r²SCAN+rVV10 predicts that the In4Se3(010)/InP(110) interface has a work of interfacial separation of 0.549 J/m², a shortest interatomic distance across the interface of 2.63 Å and an interface dipole of -0.320 eV.
r²SCAN+rVV10 with HSE06 band edges predicts that the Y2C(0001)/c-BN(110) interface (remark: this method failed a lab check: a barrier's change between two metals on one substrate) has an electron injection barrier of 2.20 eV and a hole injection barrier of 3.59 eV.
r²SCAN+rVV10 predicts that the Rh(111)/SrMg2N2(10-11) interface, coincidence cell 3 has a shortest interatomic distance across the interface of 2.29 Å and an interface dipole of 2.60 eV.
r²SCAN+rVV10 with HSE06 band edges predicts that the TiO2(110) (P42/mnm)/Ba2ZrO4(110) heterojunction, coincidence cell 2 has an E_v(TiO2) - E_v(Ba2ZrO4) of -0.144 eV and an E_c(TiO2) - E_c(Ba2ZrO4) of -1.38 eV.